NaTa3N5 (space group Cmcm), (010) surface by DFT-r2SCAN → O adsorption energy (r2SCAN) -1.934 eV
CdAsP (space group #33) by r²SCANh → V/N 25.1 Å3/atom
In3AlN4 (space group #8), Li at an interstitial site (Li_i) by DFT-r2SCAN → ΔV on adding one Li atom 7.4 Å3, net spin moment change of the simulation cell after inserting one lithium atom 0.00 Bohr magnetons
Ga24HfGe5O48 (space group #10) by r²SCANh → calculated band gap 4.12 eV
Y2TiN (space group #71) by DFT-r2SCAN → modulus of rigidity (G) 46 GPa, Young's modulus E 115 GPa
ScGa3S6 (space group #146) by DFT-r2SCAN → incompressibility 89 GPa
Ag2HgSiSe3S (space group Cm), interstitial Cu by the study of a defect (r²SCAN+rVV10, against HSE06's band edges) → ΔEf of the defect at midgap under optimal growth conditions for its formation 0.58 eV, interstitial formation energy at mid-gap (elemental reference) 0.42 eV
PtGeS (space group #29) by r²SCAN+rVV10 → calculated band gap 1.08 eV
Ruddlesden-Popper Eu2TiO4 by DFT-r2SCAN → equilibrium crystal shape (ECS) elongation 1, equilibrium crystal shape (ECS) flatness 1.07, dominant facet family's share of the equilibrium crystal shape (ECS) area 30 %, area-averaged γ of the equilibrium crystal shape (ECS) 1.099 J m-2, energy of formation of a 5 nm nanocrystal -3.243 eV/atom, Wadell sphericity of the Wulff polyhedron 0.92
ScZr3O (space group Pm-3m) by r²SCAN+rVV10 → enthalpy of formation -1.18 eV/atom
PuGe3 (space group #221) by DFT-r2SCAN → incompressibility 81 GPa
Cd12Zn3SnS16 (space group #217), nonmagnetic calculation by r²SCANh → density 4.61 g/cm³
lead sulfide (PbS) (space group #63), Se at an interstitial site (Se_i) by the study of a defect in HSE06 (with r²SCAN+rVV10's lattice and size correction) → HSE06 donor ionization energy 1.35 eV, HSE06 defect acceptor level above the VBM 1.55 eV, distance of the deepest charge transition level from the closer band edge, calculated with HSE06 0.30 eV
TaRh2 (space group #62) by DFT-r2SCAN → r2SCAN-calculated adsorption energy E_ads for H2O -1.13 eV, r2SCAN-calculated adsorption energy E_ads for NH3 -1.56 eV, r2SCAN adsorption energy difference (H2O minus NH3) 0.427 eV
ScSbS3 (001) surface (space group #11) by the study of adsorption in HSE06+D4 (starting from r²SCAN+rVV10's structures) → E_ads(H) from HSE06+D4 1.04 eV
SrMo3Te3 (space group P63/m), (21-30) surface by r²SCAN+rVV10 → surface energy per unit area 0.61 J m-2
clinopyroxene zinc metasilicate by r²SCAN+rVV10 → net magnetization 0.00 μB per atom
Ba7Sb3O2 (001) surface (space group #139) by DFT-r2SCAN → surface energy per unit area 0.34 J m-2
LaYO2(O2) (space group #8), (010) surface plane by DFT-r2SCAN (remark: on (010), next to La and O) → r2SCAN activation energy for dissociation of adsorbed H2 0.48 eV, dissociative adsorption barrier of gas-phase H2 (r2SCAN) 0.361 eV, H2 dissociation TS energy (r2SCAN) 0.36 eV
Cr2GeO5 (space group Cmcm) by HSE06 (on a learned potential's structures, which DFT didn't relax again where its forces were small, with any size correction from that potential's own relaxations, and in HSE06's lattice) → HSE06 diffusion barrier for interstitial copper along the most favourable path 0.73 eV
MgRu2O6 (space group #136), N at an interstitial site (N_i) by DFT-r2SCAN → N–host binding energy for a single guest atom -3.69 eV, ΔV on adding one N atom 10.7 Å3, net spin moment change of the simulation cell after inserting one nitrogen atom 1 Bohr magnetons
ReRu3 (30-31) surface (space group #194) by DFT-r2SCAN → WF 4.84 eV
Ag2GeO3 (space group P212121) by DFT-r2SCAN → high-frequency dielectric constant ε∞ (r2SCAN) 5.36
GdCo4Sn6 (001) surface (space group #121) by DFT-r2SCAN (remark: on (001), with the saddle 0.29 eV below the gas) → dissociative adsorption barrier of gas-phase H2O (r2SCAN) 0.00 eV